First-principles data

a-InGaZnO4 (cooling rate 3 K/ps), O atom (bonded to 3 In and 1 Zn; 3.43 Å from the defect) at an O vacancy (charge +2; the missing O was bonded to 1 In and 2 Ga; nearest metals Ga at 2.2 Å, In at 2.5 Å, Ga at 2.7 Å, Ga at 3.2 Å and In at 3.7 Å); r²SCAN (remark: such values missed their lab check; a learned potential made the glass; includes a lasting rearrangement of the glass; the sign means little, as η is near 1); ¹⁷O quadrupole coupling constant (C_Q) -2.48 MHz; asymmetry parameter η of the electric field gradient tensor 0.97